First-principles data

[r²SCAN] tetragonal La2Ti3VO10 (space group #119), (101) surface plane, outermost layer La, subsurface O: vacuum work function = 2.84 eV